First-principles data

According to r2SCAN+rVV10, TiGeSi2O8 (No. 156) (remark: doubtful) has an electron effective mass m* of 5.01 mₑ.
At the PBEsol level, RuAl7 (No. 12) (pressure: 3 GPa) shows an average volume per atom of 15 A^3/atom.